Computed values

| Formula | Symmetry | Theory | net spin moment [Bohr magnetons per atom] |
|---|---|---|---|
| tetragonal Co5Al | P4/mmm | HISS | 1.44 |